Computed values

Ti2Si (No. 140); WC (remark: doubtful: it includes the strain energy of another functional's geometry); total energy with respect to the P-62m structure: 0.56 meV/atom